Simulation summary

Calculations on an F atom (bonded to Si, and to Hf of the surface) of intact adsorbed SiF4 on amorphous HfO2 surface at a coverage of 6.7 OH per nm² (at a coverage of 0.84/nm²) with PBEsol ΔSCF on r2SCAN+rVV10 geometries (remark: not checked against measurements; one small patch, and a learned potential made the glass) yield a core-level F 1s binding-energy shift (relative to F bonded to Si in gaseous SiF4) of -4.39 eV.
With HSE06 ΔSCF on r2SCAN+rVV10 geometries, we obtain for an F atom (bonded to Mo) of intact adsorbed MoF6 on hydroxylated α-Al2O3(0001), with 15.3 bridging OH per nm² (coverage 0.73 per nm²) (remark: not checked against measurements; a bond of the surface opens; less sure, as electrons probably drifted into a level that the hole pulls down; a charge-transfer final state, so the main line may lie higher) a core-level F 1s binding-energy shift (relative to F bonded to Mo in gaseous MoF6) of -3.68 eV.
With r2SCAN ΔSCF on r2SCAN+rVV10 geometries, we obtain for an F atom (bonded to Si; one of 2 alike) of intact adsorbed SiF2 on clean Ru(0001) surface (at a coverage of 0.99/nm²) (remark: not checked against measurements) a core-level F 1s binding-energy shift (relative to F bonded to Si in gaseous SiF2, after adding the adsorbate-free surface's work function) of -3.04 eV, an initial-state part of the F 1s shift (relative to F bonded to Si in gaseous SiF2, after adding the adsorbate-free surface's work function) of -0.43 eV and a final-state (screening) part of the F 1s shift (relative to F bonded to Si in gaseous SiF2, after adding the adsorbate-free surface's work function) of -2.61 eV.
Calculations on an F atom (in a molecule with no bond to the surface; bonded to C; one of 3 alike) of intact adsorbed CF3COOH on amorphous SiO2 surface at a coverage of 4.1 OH per nm² (at a coverage of 0.69/nm²) with PBEsol ΔSCF on r2SCAN+rVV10 geometries (remark: not checked against measurements; one small patch, and a learned potential made the glass; the surface is metastable, as it has a lower form) yield a core-level F 1s binding-energy shift (relative to F bonded to C in gaseous CF3COOH) of -0.84 eV.
With r2SCAN ΔSCF on r2SCAN+rVV10 geometries, we obtain for an F atom (in F5W; bonded to W; 1.3 Å above the adsorbate-free surface's top heavy atom) of reacted WF6 (split into F5W (on O and Zr) and F (on Zr)) on clean monoclinic ZrO2(-111) surface (at a coverage of 0.75/nm²) (remark: not checked against measurements; other products may be lower) a core-level F 1s binding-energy shift (relative to F bonded to W in gaseous WF6) of -2.86 eV, an initial-state part of the F 1s shift (relative to F bonded to W in gaseous WF6) of -1.30 eV and a final-state (screening) part of the F 1s shift (relative to F bonded to W in gaseous WF6) of -1.56 eV.
With PBEsol ΔSCF on r2SCAN+rVV10 geometries, we obtain for an F atom (in C2F3O2; bonded to C; one of 3 alike) of reacted CF3COOH (split into C2F3O2 (on Ir) and H (on O)) on Ir(111)-(2×2)-O (θ = 1/4, fcc sites) (at a coverage of 0.98/nm²) (remark: not checked against measurements; other products may be lower) a core-level F 1s binding-energy shift (relative to F bonded to C in gaseous CF3COOH, after adding the adsorbate-free surface's work function) of -1.27 eV.
With HSE06 ΔSCF on r2SCAN geometries, we obtain for the complex formed by a C vacancy defect and substitutional F on the C site in 4H-SiC (4H polytype, charge -1, on the C site with 4 Si at 1.89 Å, atom: F with 1 Si at 1.62 Å, part of the defect) (remark: such values missed their lab check, which had only other elements) a core-level F 1s binding-energy shift (relative to F on C's site at charge +1) of -2.09 eV.
With HSE06 ΔSCF on r2SCAN+rVV10 geometries, we obtain for an F atom (bonded to Si of the surface; one of 2 alike) of reacted SF6 (split into F4S (with no bond to the surface) and 2 × F (on Si)) on Si(100)-(2×1):H with H–Si–Si–H dimers (at a coverage of 0.85/nm²) (remark: not checked against measurements; other products may be lower) a core-level F 1s binding-energy shift (relative to F bonded to S in gaseous SF6) of -4.23 eV.
Calculations on the complex formed by substitutional F on the N site and substitutional As on the N site in hexagonal GaN (charge 0, atom: F with 3 Ga at 1.92 to 2.46 Å, part of the defect) with HSE06 ΔSCF on r2SCAN geometries (remark: such values missed their lab check, which had only other elements) yield a core-level F 1s binding-energy shift (relative to F on N's site at charge +2) of -1.86 eV.
Calculations on the complex formed by an O vacancy defect and substitutional F on the O site in Hf1 O4 Si1 (I41/amd) (charge +1, atom: F with 1 Si at 1.79 Å and 2 Hf at 2.25 to 2.46 Å, part of the defect) with PBEsol ΔSCF on r2SCAN geometries (remark: such values missed their lab check, which had only other elements) yield a core-level F 1s binding-energy shift (relative to F on O's site at charge +1) of -1.11 eV.
With RPBE ΔSCF on r2SCAN+rVV10 geometries, we obtain for an F atom (bonded to Al and Ru of the surface; one of 2 alike) of reacted CF3 (split into CF (on Ru) and 2 × F (on Al and Ru)) on clean RuAl(110) (at a coverage of 1.00/nm²) (remark: not checked against measurements; other products may be lower) a core-level F 1s binding-energy shift (relative to F bonded to H in gaseous HF, after adding the adsorbate-free surface's work function) of -5.51 eV.
Calculations on an F atom (bonded to Hf; accepting an H bond from N; one of 2 alike) of intact adsorbed HfF4 on β-Si3N4(0001) with 6.0 NH2 and 6.0 NH per nm² (coverage 0.67 per nm²) with r2SCAN ΔSCF on r2SCAN+rVV10 geometries (remark: not checked against measurements) yield a core-level F 1s binding-energy shift (relative to F bonded to Hf in gaseous HfF4) of -3.79 eV, an initial-state part of the F 1s shift (relative to F bonded to Hf in gaseous HfF4) of -2.45 eV and a final-state (screening) part of the F 1s shift (relative to F bonded to Hf in gaseous HfF4) of -1.34 eV.
With r2SCAN ΔSCF on r2SCAN+rVV10 geometries, we obtain for an F atom (bonded to Ga and Zn of the surface) of reacted F2 (split into F (on Ga and Zn) and F (on Ga)) on amorphous InGaZnO4 surface at a coverage of 6.9 OH per nm² (at a coverage of 0.86/nm²) (remark: not checked against measurements; one small patch, and a learned potential made the glass; the surface is metastable, as it has a lower form; other products may be lower) a core-level F 1s binding-energy shift (relative to F bonded to F in gaseous F2) of -8.09 eV, an initial-state part of the F 1s shift (relative to F bonded to F in gaseous F2) of -5.09 eV and a final-state (screening) part of the F 1s shift (relative to F bonded to F in gaseous F2) of -3.00 eV.
With HSE06 ΔSCF on r2SCAN+rVV10 geometries, we obtain for an F atom (in F5W; bonded to W; one of 4 alike) of the adsorbed product of the step O-H* + WF6 → O-WF5* + HF on hydroxyl-terminated wurtzite ZnO(0001) with bridging OH at a surface density of 5.6 nm⁻² (at a coverage of 0.92/nm²) (remark: not checked against measurements; the slab has an unscreened polarization field; the product may have lower forms; less sure, as electrons probably drifted into a level that the hole pulls down) a core-level F 1s binding-energy shift (relative to F bonded to W in gaseous WF6) of -6.13 eV.
With r2SCAN ΔSCF on r2SCAN+rVV10 geometries, we obtain for an F atom (bonded to Al of the surface; F-surface Al 1.69 Å; one of 2 alike) of reacted SF6 (split into F3S (on N) and 3 × F (on Al)) on bare AlN(10-10) (coverage 1.08 per nm²) (remark: not checked against measurements; other products may be lower) a core-level F 1s binding-energy shift (relative to F bonded to S in gaseous SF6) of -5.10 eV, an initial-state part of the F 1s shift (relative to F bonded to S in gaseous SF6) of -3.50 eV and a final-state (screening) part of the F 1s shift (relative to F bonded to S in gaseous SF6) of -1.60 eV.
Calculations on an F atom (bonded to Si; one of 2 alike) of intact adsorbed SiF4 on bare NiAl(110) (coverage 1.08 per nm²) with RPBE ΔSCF on r2SCAN+rVV10 geometries (remark: not checked against measurements; partly dissociated, with a bond stretched by over 18%) yield a core-level F 1s binding-energy shift (relative to F bonded to Si in gaseous SiF4, after adding the adsorbate-free surface's work function) of -4.06 eV.
Calculations on an F atom (bonded to Si) of intact adsorbed SiF4 on clean W(110) surface (at a coverage of 0.88/nm²) with r2SCAN ΔSCF on r2SCAN+rVV10 geometries (remark: not checked against measurements; partly dissociated, with a bond stretched by over 18%; at best metastable, as a reacted form is lower) yield a core-level F 1s binding-energy shift (relative to F bonded to Si in gaseous SiF4, after adding the adsorbate-free surface's work function) of -3.96 eV, an initial-state part of the F 1s shift (relative to F bonded to Si in gaseous SiF4, after adding the adsorbate-free surface's work function) of -1.27 eV and a final-state (screening) part of the F 1s shift (relative to F bonded to Si in gaseous SiF4, after adding the adsorbate-free surface's work function) of -2.69 eV.
With PBEsol ΔSCF on r2SCAN+rVV10 geometries, we obtain for an F atom (bonded to Mo; F-Mo 1.83 Å; one of 2 alike) of intact adsorbed MoF6 on clean Co(0001) surface (at a coverage of 1.19/nm²) (remark: not checked against measurements; at best metastable, as a reacted form is lower; a charge-transfer final state, so the main line may lie higher) a core-level F 1s binding-energy shift (relative to F bonded to Mo in gaseous MoF6, after adding the adsorbate-free surface's work function) of -4.11 eV.
Calculations on the complex formed by substitutional F on the O site and substitutional C on the O site in beta-Ga2O3 (charge -1, on the O site with 4 Ga at 1.87 to 2.07 Å and the O site with 3 Ga at 1.84 to 1.94 Å, atom: F with 3 Ga at 1.84 to 2.36 Å, part of the defect) with PBEsol ΔSCF on r2SCAN geometries (remark: such values missed their lab check, which had only other elements) yield a core-level F 1s binding-energy shift (relative to F on O's site at charge +1) of -1.43 eV.
With PBEsol ΔSCF on r2SCAN+rVV10 geometries, we obtain for an F atom (in F3S; bonded to S; one of 3 alike) of reacted SF6 (split into F3S (on Ni) and 3 × F (on Si)) on pristine (010) facet of Pnma NiSi (smallest lattice constant b) (at a coverage of 0.89/nm²) (remark: not checked against measurements; the thin slab distorts; the surface is metastable, as it has a lower form; other products may be lower) a core-level F 1s binding-energy shift (relative to F bonded to S in gaseous SF6, after adding the adsorbate-free surface's work function) of -3.62 eV.